Calculated properties

Crystal, Case, Method, Remark, Shortest bond length N-Ti [Å], Longest bond length N-Ti [Å], Bond length N-Ti (to the adsorbate) [Å]
TiN(111) with NH adsorbed at 100% of the lattice positions that the next N atoms would occupy, "surface N atom (bonded to 3 Ti, and to Ti of the adsorbate; 0.1 Å above the adsorbate-free surface's top heavy atom) beside the adsorbed product of the step N-H* + Ti(OiPr)4 → N-Ti(OiPr)3* + iPrOH, adsorption density 1.08 nm⁻²", r²SCAN+rVV10, an idealized termination; the product may have lower forms, 2.05, 2.06, 1.87